Crystal & Symmetry & Case & Functional & Result \\
\hline
Pt3GaSi5 & Imm2 & - & r2SCAN meta-GGA & bulk modulus 165 GPa \\
monoclinic Hf₂Te & C2/m, No. 12 & - & r2SCAN meta-GGA & volume 26.3 Å³/atom \\
(211) cubic TmRu surface & Pm3̄m, No. 221 & - & r2SCAN meta-GGA & work function 3.50 eV \\
Sc5Hf2Ta3Os10 & Immm & - & r2SCAN meta-GGA & energy of formation -0.63 eV/atom \\
(100) tetragonal Na₃SbS₄ surface & - & - & r2SCAN meta-GGA & surface energy 0.28 J/m2 \\
Ca6MgCu22 & R3m & - & r2SCAN meta-GGA & net moment 0.00 μB/atom \\
tetragonal Sc₂Hf₅N₈ & I4/mmm, No. 139 & - & r2SCAN meta-GGA & energy of formation -1.97 eV/atom \\
rhombohedral AgCo₃GeO₈ & R3̄m, No. 166 & - & r2SCAN meta-GGA & volume 12.0 Å³/atom \\
cubic MgPd₂Al & Fm3̄m, No. 225 & - & r2SCAN meta-GGA & net moment 0.00 μB/atom \\
Th8FeCo6NiSb8 & F-43m & - & r²SCAN+rVV10 & volume 22.7 Å³/atom \\
hexagonal Ca₅Bi₃ & P6₃/mcm, No. 193 & face: (0 0 1) & a learned potential, on slabs that it relaxed and DFT didn't & mean surface energy of the equilibrium shape, from slabs that a learned potential relaxed and DFT didn't 0.67 J/m²; share of the equilibrium shape on its main form of face, from slabs that a learned potential relaxed and DFT didn't 38 %; flatness of the equilibrium shape, from slabs that a learned potential relaxed and DFT didn't 1.41; elongation of the equilibrium shape, from slabs that a learned potential relaxed and DFT didn't 1; sphericity of the equilibrium shape, from slabs that a learned potential relaxed and DFT didn't 0.95; share of the equilibrium shape on {001}, from slabs that a learned potential relaxed and DFT didn't 5 % \\
Cu4ScSe4 & P-3m1 & - & r2SCAN meta-GGA & net moment 0.00 μB/atom \\